Calculated properties

Calculations on Nb<sub>2</sub>ZrHfN<sub>4</sub> in Pmm2, no. 25 with LDA (remark: doubtful: it includes the strain energy of another functional's geometry) yield an enthalpy of mixing ΔH<sub>mix</sub> from the P-6m2 end members HfNbN<sub>2</sub> and ZrNbN<sub>2</sub> of 0.503 meV per atom.